Q: What does HSE06 give for Cu4AlGa2BS8 (space group C2)?
A: The enthalpy of mixing ΔH_mix from the I-4 end members Cu2AlGaS4 and Cu2GaBS4 is 17.34 meV/atom.